5-atom Mg nanocluster on a single-layer 1T-PtSe2 nanosheet, no reaction with the surface by r²SCAN+rVV10 (remark: this method missed its lab check; rests on an intact structure that is metastable against reacting with the surface; the flat form isn't level) => relative energy of the upright or heaped isomer with respect to the flat-lying isomer 0.03 eV
Fe cluster with 6 atoms on Ti(0001), no reaction with the surface by r²SCAN+rVV10 (remark: this method missed its lab check; a larger cell may hold a lower, longer shape; the slab's magnetism may be an artefact; its magnetic state differs between methods) => relative energy of the upright or heaped isomer with respect to the flat-lying isomer 0.28 eV
cluster of 4 Mg atoms on Ru(0001) precovered with 0.25 ML of O at hcp sites in a (2×2) pattern, no reaction with the surface by r²SCAN+rVV10 (remark: this method missed its lab check; a larger cell may hold a lower, longer shape; rests on an intact structure that is metastable against reacting with the surface; the slab's magnetism may be an artefact) => relative energy of the upright or heaped isomer with respect to the flat-lying isomer 1.84 eV
a 2-atom Nb cluster on hydroxylated α-Al2O3(0001), with 15.3 bridging OH per nm², unreacted with the surface by GGA-PBEsol (remark: the same calculation in r2SCAN+rVV10 missed its lab check; may include a change of the surface itself; rests on an intact structure that is metastable against reacting with the surface) => relative energy of the upright or heaped isomer with respect to the flat-lying isomer 0.50 eV
Sn cluster with 4 atoms on Rh(111), no reaction with the surface by RPBE (remark: the same calculation in r2SCAN+rVV10 missed its lab check; the program warned about an electronic state) => relative energy of the upright or heaped isomer with respect to the flat-lying isomer 1.62 eV
Co2 adsorbed on NH2-terminated α-cristobalite SiO2(101) with 4.9 groups per nm², no reaction with the surface by r²SCAN+rVV10 (remark: this method missed its lab check; may include a change of the surface itself; rests on an intact structure that is metastable against reacting with the surface; the surface is metastable, as it has a lower form) => relative energy of the upright or heaped isomer with respect to the flat-lying isomer -0.03 eV
Al_3/β-Si3N4(10-10) with surface NH2 and NH densities of 4.5 and 4.5 nm⁻², respectively, no reaction with the surface by rev-vdW-DF2 (remark: the same calculation in r2SCAN+rVV10 missed its lab check; an atom lies within the surface; the flat form isn't level) => relative energy of the upright or heaped isomer with respect to the flat-lying isomer 0.14 eV
4-atom In cluster on the bare NiAl(110) surface, no reaction with the surface by r²SCAN+rVV10 (remark: this method missed its lab check) => relative energy of the upright or heaped isomer with respect to the flat-lying isomer 0.67 eV